First-principles data

orthorhombic LiNbS3 (Amm2) was studied in DFT (PBEsol), where its mean atomic volume equals 22.7 Å³ per atom.
monoclinic TaVSi6C8 (Pm) (-3% uniaxial deformation along [100]) was studied in optB88-vdW, where its magnetic moment equals 0.06 μB per atom.
Within rMS-RPBEl, trigonal Ta3TiC2Ge2 (P3m1) is found to have an E_form of -0.61 eV atom⁻¹.
diamond (carbon) was studied in DFT (LDA) (remark: doubtful: it includes the strain energy of another functional's geometry), where its relative total energy (C2/m phase taken as zero) equals -228.8 meV atom⁻¹.
monoclinic C3H5AuClN (P21/m) (at 2 gigapascals) was studied in rVV10, where its mean atomic volume equals 10.9 Å³ per atom.
trigonal W2NbS5Te (P3m1) was studied in rVV10, where its mean atomic volume equals 20.2 Å³ per atom.
Within DFT (LDA), orthorhombic HfSnMnN (Cmcm) (remark: doubtful: it includes the strain energy of another functional's geometry) is found to have an E_form of -0.23 eV atom⁻¹.
Within LDA+SOC, rhombohedral SbInPAs (R3m) (at 1 gigapascals) is found to have an average DOS within approximately ±0.2 eV of the Fermi level of 0.199 states/eV per atom and an average vF of 4.557 10⁵ m/s.
Within rev-vdW-DF2, trigonal W3VSe3Te5 (P3m1) is found to have a magnetic moment of 0.07 μB per atom.
Within PET-OMat-S (machine-learned potential), tetragonal Ti2Nb3Cu5 (P4/mmm) is found to have a lowest optical phonon frequency at Γ (imaginary shown as negative) of 52.13 cm⁻¹.
orthorhombic In5N2Sb3 (Imm2) (+0.8% uniaxial deformation along [010]) was studied in PET-OMAD-S (machine-learned potential), where its mean atomic volume equals 23.1 Å³ per atom.
Within hybrid DFT (HSE06), tetragonal Ca4BiS2Cl (I4/mmm) is found to have a mean atomic volume of 26.7 Å³ per atom.
Within hybrid DFT (HSE06), orthorhombic La4AsTe3 (Cmmm) (remark: without LO-TO splitting) is found to have a highest Γ-point phonon frequency of 175 cm⁻¹.
trigonal Y2ZrP3 (P-3m1) was studied in DFT (r2SCAN), where its ρ equals 4.728 g/cm³, its average nearest-neighbor distance equals 2.746 Å, its a equals 3.903 Å, its c equals 9.638 Å and its average distance from the P site to its 6 nearest neighbors equals 2.768 Å.
orthorhombic bismuth niobate (Cmcm) was studied in DFT (PBEsol), where its energy at which optical absorption first reaches 10 per micrometre equals 3.634 eV, its optical reflectivity at a wavelength of 589 nm equals 16.68 %, its real part of the complex refractive index at 589 nm equals 2.381, its optical constant k at λ = 589 nm equals 0.000, its real part of the complex refractive index at 193 nm equals 2.444 and its optical constant k at λ = 193 nm equals 1.427.
Within DFT (PBEsol), monoclinic MnAu4 (C2/m) (remark: not the ground state) is found to have an average distance from the Mn site to its 12 nearest neighbors of 2.843 Å.
tetragonal Au5Zn4Ge (P4/mmm) (at 4 gigapascals) was studied in DFT (LDA), where its average DOS within approximately ±0.2 eV of the Fermi level equals 0.220 states/eV per atom.
orthorhombic sulfuryl chloride (Fdd2) (at 1 gigapascals) was studied in rev-vdW-DF2 (remark: doubtful: it relaxed to a cell whose proportions differ from the given one's by over 8%), where its mean atomic volume equals 19.5 Å³ per atom.
Within DFT (r2SCAN), WRu2Zn (P4/mmm) is found to have a C13 of 183.7 GPa, a C33 of 340.6 GPa, a C44 of 116.4 GPa, a Voigt-Reuss-Hill Poisson ratio ν_VRH of 0.327, a speed of sound (longitudinal, polycrystalline) of 5.335 km s⁻¹ and a polycrystalline transverse sound velocity of 2.702 km s⁻¹.
Within PET-OMat-S (machine-learned potential), orthorhombic AuSn2Te3 (Immm) is found to have a mean atomic volume of 29.3 Å³ per atom.
Within rVV10, orthorhombic C8O4Te2 (Pnnm) ((001) biaxial strain, ε = +3%) (remark: without LO-TO splitting) is found to have a highest Γ-point phonon frequency of 1733 cm⁻¹.
Within PBEsol+D3, trigonal PbZnTe2 (P3m1) (at the lattice parameters of HgZnTe2) is found to have an average DOS within approximately ±0.2 eV of the Fermi level of 0.150 states/eV per atom.
Mn7Os (I4/mmm) was studied in DFT (PBEsol), where its E_form equals 0.00 eV atom⁻¹.
Within hybrid DFT (HSE06), CO2 (Pa-3) is found to have a calculated band gap of 8.73 eV.